Computed values

| Compound | Space group | System | Functional | Result |
|---|---|---|---|---|
| Cs2LaReN4 | Pmn21 | - | r2SCAN | volume 22.8 Å³ per atom |
| PtAu3 | P63/mmc | - | r2SCAN | net moment 0.00 μB per atom |
| La3Co2NbO9 | P21/c | - | r2SCAN+U | bulk modulus 149 GPa |
| K6Ta3Nb3O12(BO3)4 | Pmc21 | - | r2SCAN | energy of formation -2.81 eV per atom |
| Pb8NiSi6O21 | R-3c | temperature: 300 | Boltzmann equation in PET-OMat, on a structure that the potential relaxed and DFT didn't | mean width of the phonons, as a share of their frequency, at 300 K by the Boltzmann equation in a learned potential 9.60 % |
| K2Mg3Te4 | C222 | - | r2SCAN, of the electrons alone, at long wavelengths | birefringence 0.033; refractive index 2.145 |
| Bi4CdS7 | P-3m1 | - | r2SCAN+rVV10 | energy of formation -0.48 eV per atom |
| BaAl2(CN2)4 | P21212 | - | HSE06 | calculated least direct gap 3.81 eV |